Simulation summary

[B2GP-PLYP-D3(BJ)//ωB97X-D3(BJ)] gas-phase dissociative ionization e⁻ + EtC≡CEt → CH3CH2CCCH2CH2⁺ (rearranged) + H + 2 e⁻, parent molecule: 3-hexyne (remark: this method's mean absolute error is over its lab check's limit): thermochemical onset at 0 K = 10.73 eV
[r2SCAN+rVV10] 3-atom Cu cluster adsorbed on H-passivated Ge(100)-2×1, one H bonded to every dimer atom, lowest total energy among the structures sampled, no cluster-surface reaction (remark: this method missed its lab check; rests on an intact structure that is metastable against reacting with the surface; the flat form isn't level): E_form per atom (vs. bulk metal) = 1.57 eV, average binding energy per atom of the supported cluster, free-atom reference (positive = bound) = 2.57 eV
[PBE0-D3(BJ)] gas-phase reaction cyclo[CH(CH2CH3)CH2CH2CH2CH2] → cyclo[CH(CH2)CH2CH2CH2CH2] + CH3 (remark: not checked against measurements): reaction enthalpy ΔrH at T = 298 K = 363.6 kJ/mol, entropy of reaction at 298 K and 1 bar = 176 J/(mol K)
[transition-state theory on rev-vdW-DF2//r2SCAN+rVV10 (no better than guessing on published processes)] bare W(110) versus amorphous Si3N4 with 4.3 NH2 and 4.3 NH per nm², initial uptake of MoCl5 after the inhibitor iodoethane (100 Pa; a layer with a one-molecule gap in each cell wherever it stays), precursor at 10 Pa (remark: this method missed its lab check on sticking probabilities; first steps on ideal surfaces, not a film's selectivity; one patch of a glass that a learned potential made; the slab has a lower form; this approach missed its lab check on selectivity; uptake on Si3N4 may be too high; uptake on W(110) may be too high): decadic logarithm of the uptake rate ratio r(W(110))/r(Si3N4) at 250 °C = 0.0, decadic logarithm of the uptake rate ratio r(W(110))/r(Si3N4) at 400 °C = 0.5
[binary-encounter-Bethe (BEB) theory on Hartree-Fock orbitals with an ωB97M-V threshold] gaseous TeH(OEt), name: ethoxohydridotellurium (remark: not checked against measurements): electron-impact TICS at 70 eV = 11.9 Å², electron-impact TICS at 100 eV = 11.5 Å², electron-impact TICS at 200 eV = 8.97 Å², electron-impact TICS at 500 eV = 5.20 Å², electron-impact TICS at 1000 eV = 3.14 Å²
[LC-ωPBE-D3(BJ)/SMD//B3LYP-D4 with no outer waters] [TiO(H2O)5]²⁺ + HF ⇌ [TiF(OH)(H2O)4]²⁺ + H2O in water (remark: not checked against measurements, and ωB97M-V/SMD's mean absolute error on binding constants is 8.1 log units): common logarithm of the reaction equilibrium constant at 25 °C = 3.3
[r2SCAN meta-GGA] Ca+Ge co-substituted AlN in the zinc blende structure (cation site fractions: Ca 8.33%, Ge 8.33%), fully relaxed Al40Ca4Ge4N48 supercell, one special quasi-random structure (remark: not checked against measurements): a = 4.445 Å
[RPBE] Ta (Im-3m, #229) (remark: not checked against measurements): e-ph coupling constant = 0.936, λtr = 0.900, ω_log = 12.0 meV [experiment: electron–phonon coupling constant = 0.69 (empirical, from tunnelling or Tc measurements)]
[rev-vdW-DF2 on r2SCAN+rVV10 geometries] one W atom on free-standing graphene with a six-atom hole (one ring) whose 6 rim atoms each carry one F (remark: not checked against measurements; a trap on the path costs more to leave; the highest hop lies on one face, not in the crossing; assumes that the spin changes freely): ΔE‡ for passage through the sheet, relative to the landing site = 1.82 eV
[r2SCAN on an unrelaxed geometry taken from a crystal] gaseous Ti(C9H18N2O)2 (C9H18N2O has SMILES CC1(C)C[N-]CCOCC[N-]C1), from the crystal with space group P21/c, 4 formula units per primitive cell, hypothetical packing copied from the Zr analogue: energy of the S = 1 state relative to the S = 0 state = 161 kJ/mol
[CCSD(T)//ωB97X-D3(BJ)] gas-phase electron-impact dissociative ionization e + CF3CF=CH2 → F⁺ + CF3CCH2 + 2e, parent molecule: 2,3,3,3-tetrafluoropropene: thermochemical onset at 0 K = 22.58 eV
[r2SCAN+rVV10] one Fe atom on free-standing graphene with a four-atom hole (one C and its three neighbours) whose 6 rim atoms each carry one H, where it lands, in a periodic sheet of 74 atoms: work function on the side with the atom = 3.96 eV
[r2SCAN meta-GGA] Mo (Im-3m, #229), free-standing (100) slab, 3 nm thick,, thickness 19 ML, temperature 300 K, current direction [001], resolved by atomic-sphere weights: relative contribution of atomic layer 7 from the top to the ballistic conductance = 4.7 %, relative contribution of atomic layer 8 from the top to the ballistic conductance = 4.1 %, relative contribution of atomic layer 9 from the top to the ballistic conductance = 4.8 %, relative contribution of atomic layer 10 from the top to the ballistic conductance = 4.0 %
[DD-PBE0 on HSE06 geometries] low quartz (O2Si), technetium at the silicon position (Tc_Si), charge +2, spin 1/2, about C2 symmetry, nucleus: O with 1 Si at 1.73 Å and 1 Tc at 1.75 Å, 1.75 Å from the atom with the most spin, mean of 2 alike: ¹⁷O hyperfine coupling (Axx + Ayy + Azz)/3 = -6.46 MHz, ¹⁷O anisotropic HFCC A_aniso (A∥ = A_iso + 2A_aniso) = -15.1 MHz, ¹⁷O CQ = -4.42 MHz, net spin within the atom's Voronoi cell = 0.055 electrons
[r2SCAN+rVV10] NH3 at the clean hexagonal La2O3(0001) surface, coverage 0.83 × 10¹⁴ cm⁻², molecular state: distortion energy of the surface on adsorption = 0.04 eV, energy cost of distorting the adsorbate from its free geometry to its adsorbed geometry = 0.01 eV, adsorbate-surface interaction energy E_int at the adsorbed geometry = -0.73 eV, nonlocal dispersion contribution to the adsorption energy = -0.11 eV, zero-point vibrational energy difference upon adsorption = 0.07 eV, maximum harmonic frequency of the adsorbate = 3597 cm^-1
[optB88-vdW//rev-vdW-DF2] the reaction Al(hfac)I* → AlI* + hfac* on Al-terminated θ-CuAl2(001), hfac: hexafluoroacetylacetonate (remark: the same calculation in rev-vdW-DF2 missed its lab check; the saddle has no imaginary mode on a rigid slab): activation barrier relative to the adsorbed reactant = 0.77 eV